DFT results

Task: estimate the DFT (PBEsol) result for FeNiO2 (C2/m, #12) (+1% uniaxial strain along [010], other dimensions held).
Answer: largest local magnetic moment (spin contribution) 3.324 μ_B, elastic strain energy 0.641 meV atom⁻¹ and stress along the uniaxial loading direction (positive for tension) 2.344 GPa